tetragonal CaNi₂Ga₂B [P4/mmm] by r²SCAN -> C_abs/V of a small sphere in water (400–700 nm) 18 μm²/μm³, C_abs/V of a small sphere in water (700–1350 nm) 7.9 μm²/μm³